Q: What does DFT-r2SCAN give for Ga8Mn5 (No. 160)?
A: The heat of formation is -0.1 eV per atom.

Task: estimate the r2SCAN+rVV10 result for Mo3Se8W (No. 187).
Answer: atomic volume 21 Å³/atom

When ZrV2O7 (Pa-3) is measured, the density is 3.0223 g/cm³ (cubic, ceramic, 300 K, XRD Rietveld refinement).
Task: estimate the r2SCAN+U result for cubic zirconium vanadate (No. 205).
Answer: crystal density 2.86 g cm⁻³ and energy above the convex hull of competing phases -33 meV/atom

Task: estimate the r2SCAN+rVV10 result for As3Ga4P (No. 215).
Answer: heat of formation -0.5 eV per atom

Q: What does r2SCAN+U give for the (100) facet of jacobsite (manganese ferrite)?
A: The E_vac − E_VBM is 5.2 eV.

Q: What does DFT-r2SCAN give for GeTeZr2 (No. 160)?
A: The heat of formation is -1.0 eV per atom.

Q: What does DFT-r2SCAN give for AlGe2LaLi (No. 119)?
A: The crystal density is 5.22 g cm⁻³, the energy above the convex hull of competing phases is 19 meV/atom and the density of states at the Fermi level is 0.37 per eV per atom.

Q: What does r2SCAN+U give for strontium copper tellurate (No. 87)?
A: The crystal density is 6.11 g cm⁻³ and the energy above the convex hull of competing phases is -12 meV/atom.